At the PBE level, LiB₆ (No. 65) shows a mean atomic volume of 7.4 A^3/atom.